{"formula": "bismuth(III) sulfate (100) surface", "sg": "C2/c", "case": "O termination above O", "xc": "r²SCAN", "occupied surface-state level above the bulk VBM [eV]": 0.24, "average surface stress (f_xx + f_yy)/2 (positive in tension) [N/m]": 0.5}